First-principles data

trigonal RbNaPb₂As₂ (rubidium sodium lead arsenide) [P3m1, #156]
functional: r2SCAN+rVV10
electron effective mass m*: 0.27 m₀